Simulation summary

We ran rev-vdW-DF2//r2SCAN+rVV10 on the reaction O-GaMe2* + Me2NNH2 → O-GaMe(NHNMe2)* + CH4 (co-reactant's ligand exchange; following O-H* + GaMe3 → O-GaMe2* + CH4; the grafted Ga is bonded to one O and one OH of the surface) on α-cristobalite SiO₂(101) with a single-silanol density of 4.9 nm⁻² (1.63 nm² supercell) (remark: not checked against measurements; includes a rearrangement of the surface) and found that its initial-state adsorption energy ΔE_ads (negative if energetically favourable) is -1.22 eV.